Calculated properties

Calculations on CsNa3Ga4Sb16 [Pm] (temperature: 300) with Boltzmann equation in PET-MAD, on a structure that the potential relaxed and DFT didn't yield an isotropic average of the lattice thermal conductivity κl at room temperature from MLP-based BTE calculations of 0.47 W/m·K, a κL along the highest-κL direction (BTE, MLIP, 300 K) of 0.85 W/m·K, a κL along the lowest-κ direction at room temperature (MLIP, BTE) of 0.27 W/m·K, a κL anisotropy (max/min) at room temperature from the phonon BTE with an ML potential of 3.19, an average lattice thermal conductivity without isotope scattering at room temperature from the Boltzmann transport equation with a machine-learned interatomic potential of 0.47 W/m·K and an average fractional linewidth Γ/ω at room temperature from the phonon BTE with an ML potential of 5.69 %. Calculations on MgTiAs₂O₆ [#156] (temperature: 300) with Boltzmann equation in PET-MAD, on a structure that the potential relaxed and DFT didn't yield an isotropic average of the lattice thermal conductivity κl at room temperature from MLP-based BTE calculations of 4.66 W/m·K, a κL along the highest-κL direction (BTE, MLIP, 300 K) of 4.80 W/m·K, a κL along the lowest-κ direction at room temperature (MLIP, BTE) of 4.37 W/m·K, a κL anisotropy (max/min) at room temperature from the phonon BTE with an ML potential of 1.10, an average lattice thermal conductivity without isotope scattering at room temperature from the Boltzmann transport equation with a machine-learned interatomic potential of 4.68 W/m·K and an average fractional linewidth Γ/ω at room temperature from the phonon BTE with an ML potential of 4.30 %. Calculations on AlMoO₃ [#161] (temperature: 300, grain: 20) with Boltzmann equation in PET-OMat, on a structure that the potential relaxed and DFT didn't yield an isotropic average of the lattice thermal conductivity κl at room temperature from MLP-based BTE calculations of 12.26 W/m·K, a κL along the highest-κL direction (BTE, MLIP, 300 K) of 12.62 W/m·K, a κL along the lowest-κ direction at room temperature (MLIP, BTE) of 12.08 W/m·K, a κL anisotropy (max/min) at room temperature from the phonon BTE with an ML potential of 1.04, an average lattice thermal conductivity without isotope scattering at room temperature from the Boltzmann transport equation with a machine-learned interatomic potential of 12.58 W/m·K and an average fractional linewidth Γ/ω at room temperature from the phonon BTE with an ML potential of 1.37 %. Calculations on CdNiPd₂O₆ [#65] (temperature: 300) with Boltzmann equation in PET-MAD, on a structure that the potential relaxed and DFT didn't yield an isotropic average of the lattice thermal conductivity κl at room temperature from MLP-based BTE calculations of 25.54 W/m·K, a κL along the highest-κL direction (BTE, MLIP, 300 K) of 30.33 W/m·K, a κL along the lowest-κ direction at room temperature (MLIP, BTE) of 21.90 W/m·K, a κL anisotropy (max/min) at room temperature from the phonon BTE with an ML potential of 1.39, an average lattice thermal conductivity without isotope scattering at room temperature from the Boltzmann transport equation with a machine-learned interatomic potential of 26.35 W/m·K and an average fractional linewidth Γ/ω at room temperature from the phonon BTE with an ML potential of 0.85 %. With Boltzmann equation in PET-OMat, on a structure that the potential relaxed and DFT didn't, we obtain for BeWOF4 [P4/n] (temperature: 300) an isotropic average of the lattice thermal conductivity κl at room temperature from MLP-based BTE calculations of 4.39 W/m·K, a κL along the highest-κL direction (BTE, MLIP, 300 K) of 5.58 W/m·K, a κL along the lowest-κ direction at room temperature (MLIP, BTE) of 3.79 W/m·K, a κL anisotropy (max/min) at room temperature from the phonon BTE with an ML potential of 1.47, an average lattice thermal conductivity without isotope scattering at room temperature from the Boltzmann transport equation with a machine-learned interatomic potential of 4.40 W/m·K and an average fractional linewidth Γ/ω at room temperature from the phonon BTE with an ML potential of 2.33 %. Calculations on Li₂BeSi₅ [#19] (temperature: 300) with Boltzmann equation in PET-MAD, on a structure that the potential relaxed and DFT didn't yield an isotropic average of the lattice thermal conductivity κl at room temperature from MLP-based BTE calculations of 1.38 W/m·K, a κL along the highest-κL direction (BTE, MLIP, 300 K) of 1.50 W/m·K, a κL along the lowest-κ direction at room temperature (MLIP, BTE) of 1.17 W/m·K, a κL anisotropy (max/min) at room temperature from the phonon BTE with an ML potential of 1.28, an average lattice thermal conductivity without isotope scattering at room temperature from the Boltzmann transport equation with a machine-learned interatomic potential of 1.39 W/m·K and an average fractional linewidth Γ/ω at room temperature from the phonon BTE with an ML potential of 4.16 %. In experiments on SnO2 (P42/mnm), the thermal conductivity is 30.3 W/(m K) (ceramic, 311 K, 98% SnO2, bulk density 6.62 g/cm3). Calculations on rutile SnO2 [P42/mnm] (temperature: 300, grain: 20) with Boltzmann equation in PET-MAD, on a structure that the potential relaxed and DFT didn't yield an isotropic average of the lattice thermal conductivity κl at room temperature from MLP-based BTE calculations of 44.87 W/m·K, a κL along the highest-κL direction (BTE, MLIP, 300 K) of 59.52 W/m·K, a κL along the lowest-κ direction at room temperature (MLIP, BTE) of 37.55 W/m·K, a κL anisotropy (max/min) at room temperature from the phonon BTE with an ML potential of 1.58, an average lattice thermal conductivity without isotope scattering at room temperature from the Boltzmann transport equation with a machine-learned interatomic potential of 47.57 W/m·K and an average fractional linewidth Γ/ω at room temperature from the phonon BTE with an ML potential of 0.67 %. With Boltzmann equation in PET-MAD, on a structure that the potential relaxed and DFT didn't, we obtain for CaHfNi₂Sb₂ [#115] (temperature: 300) an isotropic average of the lattice thermal conductivity κl at room temperature from MLP-based BTE calculations of 4.46 W/m·K, a κL along the highest-κL direction (BTE, MLIP, 300 K) of 4.82 W/m·K, a κL along the lowest-κ direction at room temperature (MLIP, BTE) of 3.74 W/m·K, a κL anisotropy (max/min) at room temperature from the phonon BTE with an ML potential of 1.29, an average lattice thermal conductivity without isotope scattering at room temperature from the Boltzmann transport equation with a machine-learned interatomic potential of 4.55 W/m·K and an average fractional linewidth Γ/ω at room temperature from the phonon BTE with an ML potential of 1.17 %.